Calculated properties

DD-RSH-CAM gives Li on C's site in 4H-SiC (space group P63mc) (on the 2a site with 4 Si neighbours at a mean 1.89 Å) a d<sub>min</sub>(Li–C), q = 0 of 1.91 Å, a distance of the Li atom from the lattice site, charge 0 of 1.68 Å, a d<sub>min</sub>(Li–C), q = -1 of 2.01 Å and a distance of the Li atom from the lattice site, charge -1 of 1.48 Å.